Simulation summary

DFT-PBE gives cubic Na₂Te [Fm3̄m] (biaxial ε∥ = -2.4%, (001) plane) a hole mass (harmonic mean over directions) of 0.639 m_e, an energy relative to the unstrained cell of 4.396 meV/atom and a mean in-plane stress, positive in tension of -0.906 GPa.